Computed values

- C-doped BP (F-43m, 6.25% of B sites substituted, 2.7×10²¹ cm⁻³), periodic dopants in the neutral charge state, lattice vectors of the r2SCAN-relaxed undoped host, spin-orbit effects omitted: HSE06 on r²SCAN geometries (remark: this method missed its lab check) electron optical effective mass 0.434 mₑ, ħω_p 2.92 eV
- silicon-I, substitutional C atom adjacent to a substitutional Zn atom, most favourable atomic arrangement for each defect charge: DD-r²SCAN relaxation volume (charge state -2, electron reservoir at the VBM) -22.7 Å³, relaxation volume in charge state -2 with the Fermi level at the conduction band minimum -17.3 Å³, dE_f/dε_∥ ((001) biaxial strain, tension positive, charge state -2, EF = E_VBM) 178 meV/%, strain derivative of the defect formation energy for uniaxial stress along [110] (tensile strain positive), charge state -2, EF at the VBM, minimum over defect orientations 75 meV/%, upper limit over orientations of the formation energy vs. tensile strain slope, uniaxial stress along [110], charge -2, Fermi energy at the valence band edge 91 meV/%
- Si-doped GaSb (F-43m, 6.25% of Ga sites substituted, 1.1×10²¹ cm⁻³), neutral dopants in a periodic supercell, lattice constants fixed at the undoped r2SCAN+rVV10 values, without SOC: HSE06 on r²SCAN geometries (remark: not checked against measurements) shift of the valence band maximum on doping, referenced to the host atomic cores -0.082 eV, fraction of spectral weight preserved at the valence band edge 98 %, Si-projected weight of the valence-band edge 0.7 %, host-core-aligned shift of the conduction band minimum (CBM) with doping -0.210 eV, fraction of spectral weight preserved at the conduction band edge 90 %, Si share of the CB edge 5.5 %
- boron nitride (BN) (space group F-43m), Fe-for-B substitution, -1 charge state with 4 unpaired e⁻, excluding scattering by free carriers: r²SCAN + T-matrix and Boltzmann transport (remark: this method missed its lab check on dopants that give free carriers; the defect's scattering is probably a little low; leaves out scattering by the defect's spin or reorientation) defect concentration nd that lowers κL by 10% at 300 K 3.4e+18 cm⁻³, defect concentration nd that lowers κL by 50% at 300 K 6e+19 cm⁻³
- amorphous In-Ga-Zn oxide (In:Ga:Zn = 2:1:1), O atom (bonded to 2 In, 1 Ga and 1 Zn; 4.00 Å from the defect) at an O vacancy with one H 2.2 Å away (charge -1; as H on metal; the missing O was bonded to 1 In and 2 Ga; the metals nearest to the vacant site are Ga at 1.0 Å, Ga at 1.8 Å, In at 2.7 Å, In at 3.0 Å and Zn at 3.4 Å): r²SCAN (remark: not checked against measurements; a learned potential made the glass; metals trap two of the electrons, and in HSE06 such forms are almost never as stable as charge +1; without the cell's charged background, about 0.2 eV higher per unit of positive charge; with the core hole its sign may differ) ΔEB(O 1s, initial state) with respect to the pristine-film O average 0.02 eV, initial-state O 1s core-level binding energy shift relative to the same atom in the defect-free structure -0.48 eV
- amorphous In-Ga-Zn-O (In:Ga:Zn = 2:1:3), In atom (bonded to 6 O; 3.15 Å from the defect) (the lower in coupling of 2 such) at interstitial H (charge -1; as a hydroxyl; nearest metals Zn at 2.5 Å, In at 2.7 Å, Zn at 2.7 Å, Zn at 2.8 Å and In at 3.1 Å): LAK on r²SCAN geometries (remark: such values missed their lab check, which had only other elements; a learned potential made the glass; metals trap two of the electrons, and in HSE06 such forms are almost never as stable as charge +1; includes a lasting rearrangement of the glass) ¹¹⁵In nuclear quadrupole coupling constant (C_Q) 125 MHz
- clean tantalum (110) surface, ordered monolayer of the amine C4H11N (R-NH2 → RNH2*, R = butyl), coverage 4.35 molecules nm⁻², 1 per surface cell: BEEF-vdW on rev-vdW-DF2 geometries (remark: this kind of calculation missed its lab check; such changes were mostly too negative) work function difference (coated minus uncoated) -2.75 eV
- shorted capacitor of monoclinic (P21/c) HfO2 (001) between RuAl(110) electrodes, 8 cation planes thick, clamped to the polar phase's lattice, twofold axis a along the polar phase's long axis, CsCl-type RuAl strained to fit the film, abrupt single-domain model, at the wider of its two interfaces: r²SCAN+rVV10 (remark: not checked against measurements) N_contacts/A for Hf(film)–Ru(electrode) 14.0 per nm², minimum Hf(film)–Ru(electrode) interatomic distance d_min 2.79 Å, mean separation of film Hf and electrode Ru atoms in contact across the interface 3.18 Å, N_contacts/A for Hf(film)–Al(electrode) 12.7 per nm², minimum Hf(film)–Al(electrode) interatomic distance d_min 2.89 Å, mean separation of film Hf and electrode Al atoms in contact across the interface 3.25 Å
- 2H-aluminum nitride, Os-for-Al substitution, charge 0, spin 1/2, about Cs symmetry, nucleus: N with 3 Al at 1.85 to 1.88 Å and 1 Os at 2.04 Å, 2.04 Å from the atom with the most spin, mean of 2 alike: HSE site-projected net spin of p character (PAW sphere) 0.036 electrons
- titanium (Ti) (space group P6₃/mmc), vacancy-assisted La migration, occupying the Ti lattice site, associated with a missing Ti atom: PBEsol on r²SCAN geometries (remark: the same calculation in r2SCAN missed its lab check on differences between solutes) activation energy of diffusion with equilibrium vacancies 2.30 eV, activation energy of diffusion at a fixed vacancy concentration 0.08 eV
- vanadium nitride (VN) (space group P-6m2), Cl in an interstitial position, most stable configuration, Cl on the site of a displaced N atom, 6 V and 9 N neighboring Cl, host N left off lattice positions, Cl from HCl with H₂ evolution: r²SCAN+rVV10 on rescaled r²SCAN geometries (remark: not checked against measurements; the lowest interstitial has a host atom off its site, which may take a high barrier to reach; in the undisturbed crystal it would dissolve less, bind to vacancies much more strongly and perhaps move faster; the small cell strains the interstitial, raising its energy) E_sol (no ZPE) 9.53 eV, solution energy E_sol with r²SCAN ZPE 9.56 eV
- gas-phase silylation reaction MoCl₅ + SiHCl₃ → Mo(SiCl₃)Cl₄ + HCl: ωB97X-D3(BJ) (remark: an atom bridges the metal and another atom in the product) newly formed Mo–Si bond distance in product 1 2.50 Å, Mo–Si Mayer bond order in the first product (new bond) 0.90, partial atomic charge (Hirshfeld) on Mo in product 1 0.51 e
- zinc-blende ZnS, Ag-for-Zn substitution adjacent to a Cl-for-S substitution, charge 0, atom: S with 3 Zn at 2.28 to 2.30 Å and 1 Ag at 2.44 Å, 2.4 Å from the defect: r²SCAN ΔSCF (remark: such values missed their lab check, which had only other elements) S 2p core-level binding energy shift from the defect-free crystal -0.42 eV, initial-state contribution to the S 2p core-level shift relative to the perfect crystal -0.42 eV, final-state contribution to the S 2p core-level shift relative to the perfect crystal 0.00 eV
- gas-phase ligand-exchange reaction IrH₃F₃ + AlH₃ → IrH₄F₂ + AlH₂F: PW6B95-D3(BJ)//ωB97X-D3(BJ) (remark: not checked against measurements; the saddle lies below the separated products; a species has a lower, rearranged form; strong spin-orbit coupling is left out; a species is a high-lying quartet, not what would really form) enthalpy of activation at 298 K relative to the separated reactants on the quartet path -265.2 kJ mol⁻¹
- cubic boron arsenide (space group F-43m), Si-for-As substitution adjacent to H in an interstitial position, q = 0, point group Cs: HSE06 at r²SCAN's lattice H–B bond length at the defect (64-site supercell, single k-point) 1.215 Å, Si–H bond length at the defect (64-site supercell, single k-point) 1.585 Å
- bixbyite indium oxide, Ga-for-In substitution adjacent to a N-for-O substitution, charge +2, spin 1/2, on the In site with 6 O at a mean 2.19 Å, about C1 symmetry, nucleus: O with 1 N at 1.36 Å and 2 In at 2.26 to 2.34 Å, 1.36 Å from the atom with the most spin: HSE principal component of A(¹⁷O) with the smallest absolute value 14.7 MHz, ¹⁷O HFC principal value Aii (second largest in magnitude) 17.9 MHz, ¹⁷O A-tensor eigenvalue of largest magnitude -98.4 MHz, core-polarisation term of the isotropic ¹⁷O HFCC 30.5 MHz
- gas-phase dissociative ionization e⁻ + Cr(CO)5(NCMe) → Cr(CO)5 + MeCN⁺ + 2 e⁻, NCMe: acetonitrile: r²SCAN-D4//ωB97X-D3(BJ) (remark: not checked against measurements) thermodynamic threshold energy at 0 K 13.07 eV
- N2 adsorbed on Mo(110) precovered with 3.6 PF3 per nm², 1.12 nm² cell: optB88-vdW//rev-vdW-DF2 (remark: the same calculation in rev-vdW-DF2 missed its lab check on clean surfaces) E_ads (negative if bound) -1.45 eV, ΔΔE_ads vs. clean surface (positive = weaker binding) 0.05 eV
- α-cristobalite SiO₂(101) surface with 4.9 single silanol groups per nm², band of the O-H stretch of weakly hydrogen-bonded OH bonded to Si (one mode per cell) at the reacting site before the step O-MoOCl3* + H2S → O-MoOCl2(SH)* + HCl (earlier: MoOCl4 binds at O-H and loses Cl as HCl), simulation cell of 1.6 nm²: rev-vdW-DF2 (remark: not checked against measurements) IIR per cell (E ⊥ surface) 38 km/mol
- single-layer ZrSe₂ stacked on polar single-layer CuBiP₂Se₆, commensurate √3×√3/1×1 stack, 30° relative rotation, matching strain applied to the polar layer, its dipole moment directed towards ZrSe₂, which faces its copper side: rev-vdW-DF2 (remark: not checked against measurements; sensitive to the choice of valence shells) Eb 19.51 meV Å⁻², interlayer distance between facing atomic planes 3.060 Å
- (111)-oriented germanium in which every top surface atom carries one H atom, etch step (*Ge)GeH(OH)2 + HF(g) + H2O(g) → *GeH + GeHF(OH)2(g) + H2O(g) (HF breaking the last Ge-Ge back bond, with H2O as the proton's relay), in-plane cell area of 1.25 nm²: r²SCAN+rVV10 Δμ⊥ per cell (outward positive, post-step minus pre-step surface, any gas product gone) 0.03 e Å
- amorphous In-Ga-Zn-O (In:Ga:Zn = 10:1:1), O atom (bonded to 4 In; 3.55 Å from the defect) at an O vacancy holding two H (charge 0; as two H on metals; the missing O was bonded to 2 In and 1 Ga; nearest metals In at 1.8 Å, In at 2.1 Å, Ga at 2.9 Å, In at 3.2 Å and In at 3.5 Å): HSE06 on r²SCAN geometries (remark: such values missed their lab check; a learned potential made the glass; the sign means little, as η is near 1) ¹⁷O quadrupole coupling constant (C_Q) 1.40 MHz
- transition state of the gas-phase ligand exchange Ni(Me-amd)2 + AlH3 → NiH(Me-amd) + AlH2(Me-amd), triplet path, step 2 of 2; Me-amd: N,N'-dimethylacetamidinate: ωB97X-D3(BJ) distance between the Al and N atoms that become bonded in the reaction 1.93 Å, Al-N Mayer bond order (bond formed by the reaction) 1.03
- outward oxygen transport at the (100)-oriented tungsten surface, 1.2 O atoms/nm², from the lowest-energy site at a depth of 2.15–4.3 Å to the lowest-energy site within 2.15 Å below the surface: r²SCAN+rVV10 + harmonic transition-state theory on rescaled rev-vdW-DF2 geometries and vibrations (remark: the same calculation in rev-vdW-DF2 missed its lab check) common logarithm of the first-order rate constant (s⁻¹) at 200 °C 11.7, common logarithm of the first-order rate constant (s⁻¹) at 300 °C 11.9, common logarithm of the first-order rate constant (s⁻¹) at 400 °C 12.1
- C on O's site with added H near the interface of amorphous Al2O3 on amorphous InGaZnO4, 0.1 Å into the amorphous InGaZnO4 from interface 2: HSE (remark: one site in one model; its depth differs with its charge) total spin magnetisation in charge state -1 0.00 μB
- perovskite BaZrO₃ with 1 Bi and 1 Li both substituting for Ba per 8 formula units, minimum-energy configuration among those sampled, fully optimized, P4mm symmetry, a ≤ b ≤ c in pseudocubic notation: GGA-PBEsol (remark: the same calculation in PBEsol on the r2SCAN+rVV10 structure missed its lab check) electronic dielectric constant along a 4.92, optical dielectric constant along the b axis 4.92, ε∞ along c 4.88
- oxygen vacancy near the interface between HfO₂ and In-terminated InP(001), 2.1 Å into the amorphous HfO2 from interface 1, the upper cation-terminated (001) face of InP against HfO2, at a site bonded to 3 Hf: r²SCAN (remark: one site in one model; shallow levels aren't counted; includes a wider rearrangement of the stack; a lower structure may be missing) charge state stable throughout the band gap of InP 2 e
- aqueous cleavage of the Sc-N bond of ScF₂(H₂O)-NHSc(OH)₂(H₂O) (a cluster model of ScN) by H₂O₂ (keeping its O-O bond), 3 added explicit waters, c(etchant) = 1 mol/L, via initial addition of the new group to the metal: PBE0-D3(BJ)/SMD//B3LYP-D4 (remark: this method missed its lab check; the metal has fewer neighbors than in many solids, so may react far more easily than its film; the metal may hold too few waters; ωB97M-V's barriers on metals are below measured ones; forms with a further bridge, which can be much lower, were left out) Gibbs free energy barrier at 25 °C (largest rise from the reactants or any preceding minimum) 37.0 kJ mol⁻¹, log10 of the reaction rate per bond in 1/s from the Eyring equation at 25 °C with 1 M etchant 6.3
- a 2-atom Sn cluster on bare CoSi2(111), ending in a Si-Co-Si trilayer, lowest form found, unreacted with the surface: r²SCAN+rVV10 (remark: this method missed its lab check) energy gain per atom on clustering of isolated adatoms (positive if clustering is favourable) -0.62 eV, dissociation energy for loss of one atom as an isolated adatom -1.25 eV, E_bind per atom, free-atom reference (positive = stable) 4.00 eV
- amorphous In-Ga-Zn-O (In:Ga:Zn = 5:1:3), In atom (bonded to 5 O; 2.54 Å from the defect) at interstitial H (charge +1; as a hydroxyl; nearest metals Ga at 2.3 Å, In at 2.5 Å, Ga at 2.8 Å, In at 2.9 Å and Zn at 3.0 Å): LAK on r²SCAN geometries (remark: such values missed their lab check, which had only other elements; a learned potential made the glass; includes a lasting rearrangement of the glass) ¹¹⁵In nuclear quadrupole coupling constant (C_Q) 209 MHz
- Rh(100) with one top-layer Rh atom replaced by Nb: RPBE on rescaled rev-vdW-DF2 geometries (remark: the same calculation in rev-vdW-DF2 missed its lab check on pure metals) E_f(Nb_Rh) with respect to solid Nb and Rh -1.28 eV, segregation energy ΔE_seg referenced to a like site 3.7 Å beneath the surface (negative values favour this site) 0.38 eV
- HfO₂(-111) (monoclinic, clean surface), surface O atom (bonded to 2 Hf, and to C of the adsorbate; level with the adsorbate-free surface's top heavy atom) beside intact adsorbed acetone, adsorbed at an areal density of 0.76/nm²: r²SCAN+rVV10 (remark: a bond of the surface opens) length of the shortest oxygen–hafnium bond 2.14 Å, largest bond length d(O–Hf) 2.21 Å, d(O–C_ads) 1.47 Å